[r2SCAN shifted to the HSE06 gap] Cu2TmDyO4 (P-3m1, No. 164): refractive index at long wavelengths = 2.06, electronic permittivity = 4.26, refractive index at 589 nm = 2.15, birefringence at long wavelengths = 0.150, birefringence at 589 nm = 0.192, Abbe number = 17
[r2SCAN+rVV10 shifted to the HSE06 gap] C13H9F2NO (P-1, No. 2): refractive index at long wavelengths = 1.83, electronic permittivity = 3.34, refractive index at 589 nm = 1.89, birefringence at long wavelengths = 0.447, birefringence at 589 nm = 0.521, Abbe number = 18
[r2SCAN+rVV10 shifted to the HSE06 gap] PbSr2I6 (C2/m, No. 12): refractive index at long wavelengths = 2.07, electronic permittivity = 4.26, refractive index at 589 nm = 2.16, birefringence at long wavelengths = 0.039, birefringence at 589 nm = 0.048, Abbe number = 15
[r2SCAN+rVV10 shifted to the HSE06 gap] HfTe2S6 (C2/m, No. 12): refractive index at long wavelengths = 3.52, electronic permittivity = 12.4, refractive index at 589 nm = 4.78, birefringence at long wavelengths = 0.857, birefringence at 589 nm = 2.012, onset of direct absorption at 1 per μm = 1.59 eV
[r2SCAN+rVV10 shifted to the HSE06 gap] C8H14CaN4O8S2 (P-1, No. 2): refractive index at long wavelengths = 1.81, electronic permittivity = 3.27, refractive index at 589 nm = 1.86, birefringence at long wavelengths = 0.385, birefringence at 589 nm = 0.435, Abbe number = 20
[r2SCAN+rVV10 shifted to the HSE06 gap] HgBrCl (P21/m, No. 11): refractive index at long wavelengths = 2.00, electronic permittivity = 4.00, refractive index at 589 nm = 2.06, birefringence at long wavelengths = 0.332, birefringence at 589 nm = 0.368, Abbe number = 22
[r2SCAN shifted to the HSE06 gap] PdSrO3 (P63mc, No. 186): refractive index at long wavelengths = 2.30, electronic permittivity = 5.29, refractive index at 589 nm = 2.42, birefringence at long wavelengths = 0.294, birefringence at 589 nm = 0.324, Abbe number = 15
[r2SCAN+rVV10 shifted to the HSE06 gap] PaBaCsS4 (I4mm, No. 107): refractive index at long wavelengths = 2.28, electronic permittivity = 5.20, refractive index at 589 nm = 2.46, birefringence at long wavelengths = 0.049, birefringence at 589 nm = 0.023, onset of direct absorption at 1 per μm = 2.81 eV
[r2SCAN+rVV10 shifted to the HSE06 gap] HgB2F6 (C2/c, No. 15): refractive index at long wavelengths = 1.59, electronic permittivity = 2.52, refractive index at 589 nm = 1.64, birefringence at long wavelengths = 0.109, birefringence at 589 nm = 0.147, Abbe number = 16
[r2SCAN shifted to the HSE06 gap] Ag3KS2 (Fd-3m, No. 227): refractive index at long wavelengths = 2.38, electronic permittivity = 5.66, refractive index at 589 nm = 2.56, onset of direct absorption at 1 per μm = 2.77 eV, calculated onset above band gap = 0.44 eV, onset of direct absorption at 10 per μm = 3.29 eV
[r2SCAN+U shifted to the HSE06 gap] FeNi4Li5O10 (C2/m, No. 12): refractive index at long wavelengths = 2.33, electronic permittivity = 5.41, refractive index at 589 nm = 2.57, birefringence at long wavelengths = 0.444, birefringence at 589 nm = 0.499, onset of direct absorption at 1 per μm = 2.38 eV
[r2SCAN shifted to the HSE06 gap] LaNaCsF5 (C2/c, No. 15): refractive index at long wavelengths = 1.40, electronic permittivity = 1.97, refractive index at 589 nm = 1.41, birefringence at long wavelengths = 0.017, birefringence at 589 nm = 0.018, Abbe number = 79
[r2SCAN+U shifted to the HSE06 gap] MnCoTeO6 (P42nm, No. 102): refractive index at long wavelengths = 2.66, electronic permittivity = 7.09, refractive index at 589 nm = 3.33, birefringence at long wavelengths = 0.075, birefringence at 589 nm = 0.346, onset of direct absorption at 1 per μm = 1.40 eV
[r2SCAN+rVV10 shifted to the HSE06 gap] UAg3Ba2S6 (C2/m, No. 12): refractive index at long wavelengths = 2.61, electronic permittivity = 6.79, refractive index at 589 nm = 3.27, birefringence at long wavelengths = 0.116, birefringence at 589 nm = 0.529, onset of direct absorption at 1 per μm = 2.08 eV
[r2SCAN shifted to the HSE06 gap] PbBa3Cl4F4 (P4mm, No. 99): refractive index at long wavelengths = 1.79, electronic permittivity = 3.19, refractive index at 589 nm = 1.82, birefringence at long wavelengths = 0.021, birefringence at 589 nm = 0.023, Abbe number = 39
[r2SCAN shifted to the HSE06 gap] La2LuSbO7 (Imma): refractive index at long wavelengths = 1.95, electronic permittivity = 3.81, refractive index at 589 nm = 1.98, birefringence at long wavelengths = 0.008, birefringence at 589 nm = 0.009, Abbe number = 43
[r2SCAN shifted to the HSE06 gap] Pd2CaF8 (C2/m, No. 12): refractive index at long wavelengths = 1.87, electronic permittivity = 3.51, refractive index at 589 nm = 2.03, birefringence at long wavelengths = 0.436, birefringence at 589 nm = 0.727, onset of direct absorption at 1 per μm = 3.26 eV
[r2SCAN+rVV10 shifted to the HSE06 gap] In2Ba2Se5 (Pbca, No. 61): refractive index at long wavelengths = 2.44, electronic permittivity = 5.96, refractive index at 589 nm = 2.64, birefringence at long wavelengths = 0.081, birefringence at 589 nm = 0.092, onset of direct absorption at 1 per μm = 2.50 eV
[r2SCAN shifted to the HSE06 gap] TlY(SO4)2 (C2/m): refractive index at long wavelengths = 1.63, electronic permittivity = 2.66, refractive index at 589 nm = 1.65, birefringence at long wavelengths = 0.024, birefringence at 589 nm = 0.025, Abbe number = 53
[r2SCAN+rVV10 shifted to the HSE06 gap] Ag2PbAuCl6 (P-1): refractive index at long wavelengths = 2.20, electronic permittivity = 4.85, refractive index at 589 nm = 2.00, birefringence at long wavelengths = 0.317, birefringence at 589 nm = 0.453, onset of direct absorption at 1 per μm = 1.57 eV
[r2SCAN shifted to the HSE06 gap] ZrCu2TeS2 (C2/m, No. 12): refractive index at long wavelengths = 3.41, electronic permittivity = 11.6, refractive index at 589 nm = 3.77, birefringence at long wavelengths = 0.516, birefringence at 589 nm = 0.870, onset of direct absorption at 1 per μm = 0.89 eV
[r2SCAN+rVV10 shifted to the HSE06 gap] pentaboron nonahydride (I4mm, No. 107): refractive index at long wavelengths = 1.65, electronic permittivity = 2.71, refractive index at 589 nm = 1.67, birefringence at long wavelengths = 0.051, birefringence at 589 nm = 0.055, Abbe number = 46
[r2SCAN shifted to the HSE06 gap] IrGaYO6 (P-31c, No. 163): refractive index at long wavelengths = 2.55, electronic permittivity = 6.53, refractive index at 589 nm = 3.59, birefringence at long wavelengths = 0.266, birefringence at 589 nm = 1.183, onset of direct absorption at 1 per μm = 1.99 eV
[r2SCAN+rVV10 shifted to the HSE06 gap] Li2KPSe4 (I-42m, No. 121): refractive index at long wavelengths = 2.20, electronic permittivity = 4.86, refractive index at 589 nm = 2.31, birefringence at long wavelengths = 0.051, birefringence at 589 nm = 0.058, onset of direct absorption at 1 per μm = 3.32 eV
[r2SCAN shifted to the HSE06 gap] beta-hafnium oxyphosphate: refractive index at long wavelengths = 1.74, electronic permittivity = 3.03, refractive index at 589 nm = 1.76, birefringence at long wavelengths = 0.111, birefringence at 589 nm = 0.120, Abbe number = 56
[r2SCAN+rVV10 shifted to the HSE06 gap] Pb2Ca6NCl (Fm-3m, No. 225): refractive index at long wavelengths = 4.01, electronic permittivity = 16.1, refractive index at 589 nm = 3.84, onset of direct absorption at 1 per μm = 0.50 eV, calculated onset above band gap = 0.01 eV, onset of direct absorption at 10 per μm = 1.07 eV
[r2SCAN+U+rVV10 shifted to the HSE06 gap] RbKV2Br8 (R-3): refractive index at long wavelengths = 1.78, electronic permittivity = 3.17, refractive index at 589 nm = 1.84, birefringence at long wavelengths = 0.002, birefringence at 589 nm = 0.003, Abbe number = 17
[r2SCAN+rVV10 shifted to the HSE06 gap] C16H14Br2S2 (P1, No. 1): refractive index at long wavelengths = 1.87, electronic permittivity = 3.50, refractive index at 589 nm = 1.92, birefringence at long wavelengths = 0.279, birefringence at 589 nm = 0.317, Abbe number = 23
[r2SCAN+U shifted to the HSE06 gap] BaSm2NiO5 (Immm): refractive index at long wavelengths = 2.04, electronic permittivity = 4.16, refractive index at 589 nm = 2.08, birefringence at long wavelengths = 0.040, birefringence at 589 nm = 0.043, Abbe number = 34
[r2SCAN+rVV10 shifted to the HSE06 gap] HgNa2GeBr6 (R3, No. 146): refractive index at long wavelengths = 1.98, electronic permittivity = 3.92, refractive index at 589 nm = 2.07, birefringence at long wavelengths = 0.164, birefringence at 589 nm = 0.192, Abbe number = 13
[r2SCAN shifted to the HSE06 gap + SOC] PaAgTl2Te4 (P2/m, No. 10): refractive index at long wavelengths = 3.54, electronic permittivity = 12.5, refractive index at 589 nm = 3.93, birefringence at long wavelengths = 0.416, birefringence at 589 nm = 0.713, onset of direct absorption at 1 per μm = 0.94 eV
[r2SCAN shifted to the HSE06 gap] VPaRbO5 (C2/c, No. 15): refractive index at long wavelengths = 2.03, electronic permittivity = 4.10, refractive index at 589 nm = 2.26, birefringence at long wavelengths = 0.147, birefringence at 589 nm = 0.342, onset of direct absorption at 1 per μm = 2.35 eV